Compound & Symmetry & System & Functional & Remark & Result \\
\hline
orthorhombic Ge$_{2}$SnSe$_{2}$Te & Imm2 & shear strain of +1.5% between the [001] and [100] directions & PET-OMAD-S (machine-learned potential) & - & E(ε) − E(0) 0.895 meV per atom; τ$_{shear}$ 0.740 GPa \\
hexagonal YSi$_{2}$ & - & +3% (0001) biaxial strain & PET-OMAD-S (machine-learned potential) & - & E(ε) − E(0) 18.70 meV per atom; mean in-plane stress σ$_{∥}$ (positive = tensile) 5.292 GPa \\
Cd7S5Se2 & R3m & +1% uniaxial strain along [1-100] & Stillinger-Weber (force field) & - & E(ε) − E(0) 0.765 meV per atom; tension-positive uniaxial stress 0.954 GPa \\
beta-tridymite SiO$_{2}$ & P6$_{3}$/mmc & +1.2% (0001) biaxial strain & Vashishta (force field) & - & E(ε) − E(0) 1.424 meV per atom; mean in-plane stress σ$_{∥}$ (positive = tensile) 1.097 GPa \\
rutile-type ZrO$_{2}$ & P4$_{2}$/mnm & under biaxial strain of +2.4% in the (100) plane, other dimensions fixed & DFT-r2SCAN & - & E(ε) − E(0) 21.89 meV per atom; mean in-plane stress σ$_{∥}$ (positive = tensile) 11.18 GPa \\
monoclinic Zn$_{3}$S$_{2}$Se & Cc & -1.6% [100] uniaxial strain & DFT (LDA) & - & E(ε) − E(0) 1.710 meV per atom; tension-positive uniaxial stress -1.558 GPa \\
ilmenite-type MnSnO$_{3}$ & - & +1.5% (0001) biaxial strain & PET-OMat-S (machine-learned potential) & - & E(ε) − E(0) 5.021 meV per atom; mean in-plane stress σ$_{∥}$ (positive = tensile) 4.215 GPa \\
hexagonal ZrCuPb & P6$_{3}$/mmc & +1.2% (0001) biaxial strain & PET-OMAD-S (machine-learned potential) & - & E(ε) − E(0) 3.038 meV per atom; mean in-plane stress σ$_{∥}$ (positive = tensile) 2.045 GPa \\
WSeTe & - & atomically thin sheet, biaxial strain ε$_{∥}$ = +2.4% & DFT-PBEsol & - & E(ε) − E(0) 14.01 meV per atom; mean in-plane stress (σ$_{xx}$ + σ$_{yy}$)/2 (negative in compression) 2.770 N/m \\
tetragonal BaCu$_{2}$PBr & I4mm & +2% (001) biaxial strain & DFT-PBE & - & E(ε) − E(0) 4.925 meV per atom; mean in-plane stress σ$_{∥}$ (positive = tensile) 1.670 GPa \\
monoclinic Zn$_{6}$S$_{5}$Te & Cm & under uniaxial strain of +2% in the [100] direction, other dimensions fixed & Stillinger-Weber (force field) & - & E(ε) − E(0) 3.243 meV per atom; tension-positive uniaxial stress 2.381 GPa \\
trigonal In$_{2}$AlSb$_{3}$ & P3m1 & +1% [11$\bar{2}$0] uniaxial strain & PET-MAD-S 1.6 (machine-learned potential) & - & E(ε) − E(0) 0.625 meV per atom; tension-positive uniaxial stress 0.609 GPa \\
Ta3SnS6 & P63/mcm & -2.4% biaxial strain in the (11-20) plane, other dimensions held & MACE-MPA-0 (machine-learned potential) & - & E(ε) − E(0) 12.28 meV per atom; mean in-plane stress σ$_{∥}$ (positive = tensile) -3.953 GPa \\
orthorhombic TiGeSi & F222 & +1% (001) biaxial strain & MACE-MPA-0 (machine-learned potential) & - & E(ε) − E(0) 2.622 meV per atom; mean in-plane stress σ$_{∥}$ (positive = tensile) 2.735 GPa \\
orthorhombic PdAuSn$_{8}$ & C222 & +0.75% (001) biaxial strain & PET-OMat-S (machine-learned potential) & - & E(ε) − E(0) 0.670 meV per atom; mean in-plane stress σ$_{∥}$ (positive = tensile) 0.573 GPa \\
monoclinic La$_{3}$YO$_{6}$ & Cm & -2% (001) biaxial strain & DFT-PBEsol & - & E(ε) − E(0) 9.935 meV per atom; mean in-plane stress σ$_{∥}$ (positive = tensile) -5.109 GPa \\
Na2H4NiSe2O10 & P-1 & +2% biaxial strain in the (100) plane & MACE-MPA-0 (machine-learned potential) & - & E(ε) − E(0) 2.180 meV per atom; mean in-plane stress σ$_{∥}$ (positive = tensile) 1.490 GPa \\
Cs2Pb2Br5I & Cmmm & +1.6% biaxial strain in the (010) plane & DFT-PBEsol & - & E(ε) − E(0) 3.171 meV per atom; mean in-plane stress σ$_{∥}$ (positive = tensile) 0.760 GPa \\
trigonal KAgBr$_{2}$ & P$\bar{3}$m1 & under biaxial strain of +1.5% in the (0001) plane, other dimensions fixed & DFT (LDA) & - & E(ε) − E(0) 2.714 meV per atom; mean in-plane stress σ$_{∥}$ (positive = tensile) 1.045 GPa \\
ZnS & P63mc & +2.25% shear strain between [1-100] and [0001] & SevenNet-0 (machine-learned potential) & - & E(ε) − E(0) 0.882 meV per atom; τ$_{shear}$ 0.618 GPa \\
BiSb3S2Te4 & R3m & -1.2% biaxial strain in the (001) plane & PBE+D3(BJ) & - & E(ε) − E(0) 1.994 meV per atom; mean in-plane stress σ$_{∥}$ (positive = tensile) -0.949 GPa \\
tetragonal PbSiGe$_{2}$ & P$\bar{4}$m2 & under uniaxial strain of +2.4% in the [100] direction, other dimensions fixed & DFT (LDA) & - & E(ε) − E(0) 5.020 meV per atom; tension-positive uniaxial stress 2.624 GPa \\
Na2MnCl4 & Pbam & +3% uniaxial strain along [001], other dimensions held & SevenNet-l3i5 (machine-learned potential) & - & E(ε) − E(0) 2.826 meV per atom; tension-positive uniaxial stress 1.259 GPa \\
cementite-type Co$_{3}$C & - & under uniaxial strain of -3.6% in the [100] direction, other dimensions fixed & DFT-PBEsol & doubtful & E(ε) − E(0) 18.05 meV per atom \\